Simulation summary

aqueous Si-O scission with H₃PO₄ as the etching species (Si(OH)₃-OSi(OSiH₃)₃ cluster for SiO₂), 3 added explicit waters, c(etchant) = 1 mol/L, along the associative path
functional: B3LYP-D4/C-PCM
remark: this method missed its lab check
Gibbs energy rise at 25 °C (between the two points that set ωB97M-V's barrier): 60.4 kJ/mol

the aqueous cleavage of the Sn-O bond of SnF3-OSi(OH)3 (a cluster model of a silicate of Sn) by HF, 3 further explicit waters, etchant at 1 mol/L, a path on which the metal first binds the new group
functional: B3LYP-D4/C-PCM
remark: this method missed its lab check; the metal has fewer neighbors than in many solids, so may react far more easily than its film; the metal may hold too few waters; ωB97M-V's barriers on metals are below measured ones; forms with a further bridge, which can be much lower, were left out
Gibbs energy rise at 25 °C (between the two points that set ωB97M-V's barrier): 61.2 kJ/mol